[r2SCAN with semicore states] amorphous InGaZnO4 of low density (5.24 g/cm³), Zn atom (bonded to 4 O at 1.91 to 2.04 Å), defect-free, quenched sample 1 (remark: such values missed their lab check; a learned potential made the glass): C_Q (e²qQ/h) of ⁶⁷Zn = 37.6 MHz
[LAK on r2SCAN geometries] amorphous Ga-Zn oxide (Ga:Zn = 1:2), Zn atom (bonded to 4 O; 3.06 Å from the defect) at interstitial H (charge -1; as a hydroxyl; nearest metals Ga at 2.3 Å, Ga at 2.5 Å, Ga at 2.6 Å, Zn at 3.1 Å and Zn at 3.1 Å) (remark: such values missed their lab check; a learned potential made the glass; metals trap two of the electrons, and in HSE06 such forms are almost never as stable as charge +1): C_Q (e²qQ/h) of ⁶⁷Zn = -12.6 MHz
[r2SCAN with semicore states] amorphous InGaZnO_x (In/Ga/Zn molar ratio 4/2/3), Zn atom (bonded to 5 O at 1.93 to 2.48 Å), no defects, quench #5 (remark: such values missed their lab check; a learned potential made the glass): C_Q (e²qQ/h) of ⁶⁷Zn = -19.4 MHz
[HSE06 on r2SCAN geometries] amorphous InGaZnO_x (In/Ga/Zn molar ratio 1/3/2), Zn atom (bonded to 4 O and 1 H; to 4 O without the defect; 2.06 Å from the defect) at interstitial H (charge -1; as H on metal; nearest metals Zn at 1.7 Å, Zn at 2.1 Å, Ga at 2.5 Å, In at 3.2 Å and Zn at 3.4 Å) (remark: such values missed their lab check; a learned potential made the glass; usually not the lowest form at this charge): C_Q (e²qQ/h) of ⁶⁷Zn = 18.1 MHz
[HSE06 on r2SCAN geometries] amorphous gallium-zinc oxide (1:5 Ga:Zn), Zn atom (bonded to 4 O; 2.61 Å from the defect) at an O vacancy holding one H (charge -1; as H on metal; the missing O was bonded to 2 Ga and 1 Zn; nearest metals Ga at 1.7 Å, Zn at 1.8 Å, Ga at 2.5 Å, Zn at 3.1 Å and Zn at 3.3 Å) (remark: such values missed their lab check; a learned potential made the glass; metals trap two of the electrons, and in HSE06 such forms are almost never as stable as charge +1): C_Q (e²qQ/h) of ⁶⁷Zn = 24.9 MHz
[DFT-r2SCAN] amorphous indium-zinc oxide (1:3 In:Zn), Zn atom (bonded to 3 O; to 4 O without the defect; 2.89 Å from the defect) at an O vacancy holding one H (charge -1; as H on metal; the missing O was bonded to 1 In and 3 Zn; nearest metals Zn at 1.5 Å, Zn at 1.7 Å, Zn at 1.8 Å, Zn at 2.6 Å and Zn at 2.9 Å) (remark: such values missed their lab check; a learned potential made the glass; metals trap two of the electrons, and in HSE06 such forms are almost never as stable as charge +1): C_Q (e²qQ/h) of ⁶⁷Zn = 45.8 MHz, asymmetry parameter of the nuclear quadrupole interaction = 0.60
[HSE06 on r2SCAN geometries] amorphous indium-zinc oxide (1:5 In:Zn), Zn atom (bonded to 4 O; 2.57 Å from the defect) at interstitial H (charge +1; as a hydroxyl; nearest metals Zn at 2.4 Å, Zn at 2.4 Å, Zn at 2.6 Å, Zn at 2.7 Å and Zn at 2.7 Å) (remark: such values missed their lab check; a learned potential made the glass): C_Q (e²qQ/h) of ⁶⁷Zn = -16.4 MHz
[HSE06 on r2SCAN geometries] amorphous InGaZnO_x (In/Ga/Zn molar ratio 1/3/6), Zn atom (bonded to 5 O; 3.72 Å from the defect) at an O vacancy holding two H (charge 0; as two H on metals; the missing O was bonded to 1 Ga and 3 Zn; nearest metals Ga at 1.9 Å, Zn at 2.0 Å, Zn at 2.0 Å, Zn at 2.3 Å and Ga at 3.4 Å) (remark: such values missed their lab check; a learned potential made the glass): C_Q (e²qQ/h) of ⁶⁷Zn = 11.7 MHz